| Crystal | Symmetry | Case | lab value | Theory | Remark | Surface energy [J/m²] |
|---|---|---|---|---|---|---|
| (1 0 1)-oriented HfTaGe surface | P4/nmm, #129 | 10.2 Å thick | - | rev-vdW-DF2 | doubtful: it includes the strain energy of another functional's geometry | 3.0 |
| (10-11)-oriented Pd2AgSn4 surface | R-3m, #166 | 11.2 Å thick | - | DFT-r2SCAN | - | 0.7 |
| (0 1 0)-oriented LaTaN2O surface | Pmc2_1, #26 | 11.3 Å thick | - | DFT-PBEsol | - | 1.7 |
| (11-20)-oriented NbRuGe surface | P-6m2, #187 | 4.2 Å thick | - | r²SCAN+D3(BJ)+SOC | - | 2.5 |
| (11-20)-oriented SrAg2Zn surface | R-3m, #166 | 9.1 Å thick | - | DFT-PBEsol | - | 0.8 |
| (0 0 1)-oriented La3Ni3Ge2 surface | Cmcm, #63 | 7.9 Å thick | - | BEEF-vdW | doubtful: it includes the strain energy of another functional's geometry | 1.1 |
| (1 0 0)-oriented HfTi2N surface | Cmmm, #65 | 4.6 Å thick | - | DFT-HSE06 | doubtful: it includes the strain energy of another functional's geometry | 2.1 |
| (10-10)-oriented Sc2Co3Ga surface | P6_3/mmc, #194 | 4.3 Å thick | - | DFT-PBEsol | - | 2.1 |
| Zr2TiVC4 | R3m | (11-20) surface, 6.3 Å film | - | DFT-HSE06 | doubtful: it includes the strain energy of another functional's geometry | 3.1 |
| (0 0 1)-oriented YInGaN3 surface | P2_1, #4 | 10.6 Å thick | - | DFT-HSE06 | - | 1.5 |
| CdAs2 | P41212 | (001) surface, 15.4 Å film | - | HISS | doubtful: it includes the strain energy of another functional's geometry | 0.4 |
| (0 1 0)-oriented SnSi6C surface | Cm, #8 | 7.3 Å thick | - | DFT-r2SCAN | - | 1.1 |
| RhCo2Ni2Al5 | P4/mmm | (101) surface, 5.6 Å film | - | DFT-PBEsol | - | 2.7 |
| (1 1 0)-oriented Sr3Ca4Zn surface | P4/mmm, #123 | 8.2 Å thick | - | DFT-HSE06 | doubtful: it includes the strain energy of another functional's geometry | 0.4 |
| (1 1 0)-oriented FeCo2Ni2 surface | I4mm, #107 | 7.0 Å thick | - | DFT-r2SCAN | - | 2.5 |
| (0 1 0)-oriented Ca3SiO4Br2 surface | P-1, #2 | 14.6 Å thick | - | r²SCAN+rVV10 | doubtful: it includes the strain energy of another functional's geometry | 0.7 |
| TiIrCoSi | F-43m | (110) surface, 4.2 Å film | - | SevenNet-0 (machine-learned potential) | not the ground state | 1.2 |
| (0 0 1)-oriented Fe4Pt3Pd2 surface | C2/m, #12 | 7.7 Å thick | - | EAM (force field) | - | 3.1 |
| (11-20)-oriented LaPdAuIn surface | R3m, #160 | 4.7 Å thick | - | DFT-HSE06 | doubtful: it includes the strain energy of another functional's geometry | 0.9 |
| Pt2AgTe3 | P-3m1 | (0001) surface, 5.2 Å film | - | DFT-r2SCAN | - | 0.2 |
| (0 0 1)-oriented Zr2NbCN2 surface | I4/mmm, #139 | 13.7 Å thick | - | DFT (LDA) | doubtful: it includes the strain energy of another functional's geometry | 1.5 |
| (10-11)-oriented Co3Cu2 surface | R-3m, #166 | 4.3 Å thick | - | DFT-r2SCAN | - | 2.3 |
| MgNiIn | Pnma | (100) surface, 4.3 Å film | - | HSE12s+SOC | doubtful: it includes the strain energy of another functional's geometry | 1.0 |
| (10-10)-oriented Sc3PtZn3Si2 surface | P-62m, #189 | 11.3 Å thick | - | DFT-HSE06 | doubtful: it includes the strain energy of another functional's geometry | 1.6 |
| BaAg2HfSe4 | I222 | (001) surface, 12.7 Å film | - | rMS-RPBEl | doubtful: it includes the strain energy of another functional's geometry | 0.1 |
| ZrCo4P2 | P42/mnm | (001) surface, 8.7 Å film | - | BEEF-vdW | doubtful: it includes the strain energy of another functional's geometry | 2.3 |
| (10-10)-oriented NbMnAs surface | P-62m, #189 | 11.1 Å thick | - | DFT-PBEsol | not the ground state; doubtful | 2.1 |
| (1 0 0)-oriented Pd2CuAl surface | I4/mmm, #139 | 10.0 Å thick | - | r²SCAN+D3(BJ)-ATM | - | 2.0 |
| (1 0 0)-oriented In5GaSb6 surface | C2, #5 | 13.7 Å thick | - | r²SCAN+D4 | - | 0.5 |
| (10-10)-oriented CdO surface | P6_3/m, #176 | 4.9 Å thick | CdO (Fm-3m): mean surface energy = 0.5 J/m² (rough surface enthalpy from heat of dissolution of powder, heat of solution calorimetry) | DFT-r2SCAN | - | 1.0 |
| (1 0 0)-oriented ScNbSi surface | P4/nmm, #129 | 9.6 Å thick | - | optB86b-vdW | doubtful: it includes the strain energy of another functional's geometry | 2.2 |
| (11-20)-oriented La2AgIn3 surface | P3m1, #156 | 4.9 Å thick | - | DFT-PBEsol | - | 1.1 |